Simulation summary

Calculations on an O atom (neighbours Ga at 1.81 Å (which has 4 O), Zn at 1.99 Å (4 O), In at 2.06 Å (4 O); 1.8 Å from the defect) at an O vacancy (charge +2; the missing O was bonded to 3 In and 1 Ga; nearest metals Ga at 2.1 Å, In at 2.4 Å, In at 2.4 Å, In at 2.6 Å and In at 3.1 Å) in a-InGaZnO4 at a low density of 5.53 g/cm³ with LAK on r2SCAN geometries (remark: such values missed their lab check; a learned potential made the glass) yield a ¹⁷O NMR quadrupolar coupling parameter C_Q of 4.82 MHz and an electric-field-gradient (EFG) asymmetry η of 0.54.